Computed values

1. Ho2S3 [R-3c, No. 167]: r²SCAN E_form -2.4 eV atom⁻¹
2. TiVBN [Cmcm, No. 63]: r²SCAN E_form -1.4 eV atom⁻¹
3. LuOsB4 [Pbam, No. 55]: r²SCAN E_form -0.6 eV atom⁻¹
4. Li4Y2GaSi [Pmma]: GGA-PBE E_form -0.4 eV atom⁻¹
5. Sr2Mn2As2O [P21/m, No. 11]: r²SCAN E_form -1.5 eV atom⁻¹
6. La2PtSe4 [I-42d]: GGA-PBEsol E_form -1.3 eV atom⁻¹
7. Re3S2Br2Cl3 [C2/m]: GGA-PBE E_form -0.7 eV atom⁻¹
8. NiMn2WO6 [R3, No. 146]: GGA-PBE E_form -1.5 eV atom⁻¹
9. SrCa3Sn2 [Pn-3m, No. 224]: r²SCAN E_form -0.7 eV atom⁻¹
10. Tl4CdF6 [C2/m, No. 12]: HSEsol E_form -1.8 eV atom⁻¹
11. Zr9Ni11 [I4/m, No. 87]: r²SCAN E_form -0.4 eV atom⁻¹
12. U4As3 [I-43d, No. 220]: GGA-PBE E_form -0.6 eV atom⁻¹
13. LuRhIn [Pnma, No. 62]: r²SCAN E_form -0.8 eV atom⁻¹
14. OsHg [P4/mmm]: r²SCAN E_form 1.1 eV atom⁻¹
15. CsMn4Sb3 [P4/mmm, No. 123]: r²SCAN+rVV10 E_form -0.3 eV atom⁻¹
16. LiInCl2 [I4/mcm, No. 140]: r²SCAN+rVV10 E_form -1.5 eV atom⁻¹